First-principles data

| Crystal | Space group | Case | Theory | Remark | Result |
|---|---|---|---|---|---|
| a-In–Ga–Zn–O with cation ratio In:Ga:Zn = 3:1:2 | - | H atom (neighbours In at 1.93 Å (which has 5 O), In at 2.05 Å (4 O); nearest O at 2.56 and 2.58 Å) at an O vacancy with one H 2.2 Å away (charge 0; as H on metal; the missing O was bonded to 2 In and 1 Ga; the metals nearest to the vacant site are Ga at 1.7 Å, In at 2.0 Å, In at 2.4 Å, Ga at 3.4 Å and Zn at 3.5 Å) | LAK on r2SCAN geometries | not checked against measurements; a learned potential made the glass; this form is never the stable one in HSE06 | ¹H a_iso 114 MHz; weakest principal hyperfine coupling to the hydrogen-1 nucleus 109 MHz; second-strongest principal hyperfine coupling to the hydrogen-1 nucleus 110 MHz; ¹H HFCC (largest-magnitude principal component) 122 MHz |
| wurtzite AlN | P63mc | Ir on Al's site, charge +1, spin 1/2, about C1 symmetry, nucleus: Al with 4 N at 1.87 to 1.92 Å, 3.17 Å from the atom with the most spin | hybrid DFT (HSE06) | - | ²⁷Al quadrupolar coupling constant 3.68 MHz; asymmetry of the EFG tensor 0.57; Voronoi atomic spin population ρ 0.008 electrons; l = 0 projected spin population in the atom's PAW sphere 0.002 electrons; p-projected spin magnetization within the atom's PAW sphere 0.002 electrons; d-orbital spin population in the atom's PAW sphere 0.001 electrons |
| gaseous Cr(CO)5(CNMe) | - | name: pentacarbonyl(methyl isocyanide)chromium | ωB97X-D3(BJ) | - | net atomic charge of chromium in the Hirshfeld scheme 0.19 e; lowest CO ligand charge (Hirshfeld) -0.08 e; highest net charge on an individual carbonyl ligand from Hirshfeld population analysis -0.06 e; q_Hirshfeld(MeNC) 0.14 e |
| ordered Mg0.5Zn0.5O | Pmc21 | tungsten interstitial, atomically ordered alloy | DD-RSH-CAM | this charge state isn't settled | d_min(W–O), q = +6 1.87 Å; d_min(W–O), q = +5 1.88 Å; d_min(W–O), q = +4 1.83 Å; d_min(W–O), q = +3 1.84 Å; d_min(W–O), q = +2 2.08 Å; d_min(W–O), q = +1 1.76 Å |
| B-O bond-breaking reaction in wet etching of borosilicate glass (modeled as a B(OH)2-OSi(OH)3 cluster) by aqueous HF2⁻ | - | 1 explicit waters beyond the reactants, c(etchant) = 1 mol/L, associative | ωB97M-V/SMD//B3LYP-D4 | this method missed its lab check; with so few waters the barrier may be far off | gas-phase electronic energy component of the Gibbs free energy of activation at 25 °C 55.4 kJ/mol; continuum solvation component of the Gibbs free energy barrier at 25 °C -8.1 kJ/mol; zero-point energy contribution to the Gibbs free energy of activation at 25 °C -1.4 kJ/mol; thermal enthalpy contribution to the Gibbs free energy of activation at 25 °C -0.2 kJ/mol; −TΔS‡ at 25 °C 0.7 kJ/mol |
| a-In–Ga–Zn–O with cation ratio In:Ga:Zn = 3:2:1 | - | In atom (neighbours O at 2.09, 2.12, 2.21, 2.33 and 2.45 Å; H at 1.85 Å; nearest metal Zn at 3.10 Å; 1.85 Å from the defect) at interstitial H (charge -1; as H on metal; nearest metals In at 1.9 Å, In at 1.9 Å, Zn at 2.3 Å, In at 2.7 Å and Ga at 3.3 Å) | HSE06 on r2SCAN geometries | such values missed their lab check, which had only other elements; a learned potential made the glass; usually not the lowest form at this charge | QCC C_Q for In-115 -314 MHz; asymmetry ηQ of the quadrupole coupling tensor 0.25 |
| α-cristobalite SiO2(101) surface with 4.9 single silanol groups per nm² | - | band of the Hf-O stretch of OH bonded to Hf (mixed with the bend of OH bonded to Hf; the 2nd highest in wavenumber of 3 such; one mode per cell) at the reacting site before the step Hf-O-H* + SiH(NMe2)3 → Hf-O-SiH(NMe2)2* + HNMe2 (earlier: HfCl4 binds at O-H and loses Cl as HCl, then H2O replaces the grafted group's Cl with OH, releasing HCl (three times)), cell area 1.6 nm² | r2SCAN+rVV10 | not checked against measurements; less sure, as it couples to atoms that were held | out-of-plane IR intensity per cell 1.0 km/mol |
| ZnInGaO4 | R3m | yttrium at the gallium position, BTE-RTA at 300 K, ordered configuration, neutral defect density 1 × 10^20 cm^-3 | r2SCAN + T-matrix and Boltzmann transport | this method missed its lab check; the real, disordered material conducts heat much less well | phonon MFP Λ at κ_cum/κL = 50% 200 nm |